{"compound": "Be5Se2Te3", "space_group": "I-4m2", "method": "PBEsol", "calculated band-gap energy [eV]": 1.8}
{"compound": "rhombohedral CdIn₄P₄Se", "space_group": "R3m", "method": "MACE-MPA-0 (machine-learned potential)", "Voigt–Reuss–Hill shear modulus [GPa]": 23.68, "E_Hill [GPa]": 62.93, "single-crystal elastic constant C11 [GPa]": 100.3, "single-crystal elastic constant C12 [GPa]": 44.05, "single-crystal elastic constant C13 [GPa]": 38.08, "single-crystal elastic constant C33 [GPa]": 110.0}
{"compound": "cubic K₂YRuO₆ (potassium yttrium ruthenium oxide)", "space_group": "Fm3̄m", "method": "SG4", "calculated band-gap energy [eV]": 0.0}
{"compound": "tetragonal Sr₂Cr₂OSe₂F₂", "space_group": "I4/mmm", "system": "at 12 GPa", "method": "r²SCAN", "V/N [A^3/atom]": 15}
{"compound": "cubic ordered Hf₀.₅Zr₀.₅Al₂", "space_group": "F4̄3m", "method": "PBEsol", "remark": "doubtful", "bulk resistivity at room temperature [uOhm cm]": 34}
{"compound": "trigonal Zr₃V₂CN₄", "space_group": "P3m1", "method": "PBEsol", "magnetization M [μB/atom]": 0.1}
{"compound": "hexagonal Ti₆AlSb₂ (titanium aluminum antimonide)", "space_group": "P6̄2m", "method": "r²SCAN", "V/N [A^3/atom]": 18}
{"compound": "Be2Hg2ZnS5", "space_group": "I-4m2", "method": "HSE06", "calculated band-gap energy [eV]": 2.1}
{"compound": "rhombohedral Be₃Cd₂Zn₂Te₇ (beryllium cadmium zinc telluride)", "space_group": "R3m", "method": "r²SCAN", "mh* (harmonic average over directions) [m_0]": 0.397}
{"compound": "tetragonal GaGe₂Sb", "space_group": "I4̄2d", "method": "PET-OMat-S (machine-learned potential)", "ΔEf [eV/atom]": 0.0}
{"compound": "RbMg4P2Bi", "space_group": "R-3m", "method": "PBEsol", "bulk elastic modulus [GPa]": 36}
{"compound": "AuCd-type MoPt", "system": "-1.6% (010) biaxial strain", "method": "HSE06", "N(E) within ~0.2 eV of EF [states/eV per atom]": 0.423, "avg. Fermi velocity vF [10⁵ m/s]": 5.382, "energy relative to the unstrained structure [meV atom⁻¹]": 17.19, "mean in-plane normal stress in the tension-positive convention [GPa]": -11.79}